AmV2O5 (Pmmn) by r²SCAN+U → americium site moment 5.78 μB, vanadium site moment 0.96 μB
F7MnYb (P21, monoclinic) by r²SCAN+U → ytterbium site moment -0.98 μB, manganese site moment 2.47 μB
BaCl6CsU (P-31c, trigonal) by r²SCAN+U → uranium site moment 2.72 μB
Co5CuPt6 (Cmmm, orthorhombic) by r2SCAN → copper site moment 0.07 μB
Al4Fe3Ir (Pmmm, orthorhombic) by r2SCAN → iridium site moment -0.09 μB
CoGaRhS4 (P4122, tetragonal) by r2SCAN → cobalt site moment 0.92 μB, rhodium site moment 0.06 μB
L10 NiPd (P4/mmm) by r2SCAN → nickel site moment 0.96 μB, palladium site moment 0.34 μB
CmTc2O8 (Fm-3m, cubic) by r2SCAN → Cm magnetic moment 6.46 μB, technetium site moment -0.12 μB
BeKTe3V (P21/m, monoclinic) by r²SCAN+rVV10 → vanadium site moment 2.08 μB
Ce3Mn2P2N3 (I4/mmm) by r2SCAN → manganese site moment 1.90 μB, phosphorus site moment -0.04 μB
K2NaCrBr6 (P21/c) by r²SCAN+U+rVV10 → chromium site moment 2.91 μB
Ag3Br2Cl6U (C2/m, monoclinic) by r²SCAN+U → uranium site moment 1.15 μB
BMgNi3 (Pm-3m, cubic) by r2SCAN → nickel site moment 0.17 μB
CrSbTe (P213, cubic) by r2SCAN → chromium site moment 3.16 μB, antimony site moment -0.18 μB, tellurium site moment -0.10 μB
Ag5Co2La4 (P2/m, monoclinic) by r2SCAN → cobalt site moment 1.29 μB
LiNpTiS4 (Imma) by r2SCAN → neptunium site moment 3.34 μB, titanium site moment 0.36 μB